DFT results

- Ta3N5 (space group Cmcm), P on Ta's site, on the 8f site with 6 N neighbours at a mean 2.09 Å: HSE06 (remark: this charge state isn't settled) nearest-neighbour P–N distance, charge state +4 1.61 Å, off-center distance of the P dopant, charge state +4 0.73 Å, nearest-neighbour P–N distance, charge state +3 1.61 Å, off-center distance of the P dopant, charge state +3 0.62 Å, nearest-neighbour P–N distance, charge state 0 1.65 Å, off-center distance of the P dopant, charge state 0 0.29 Å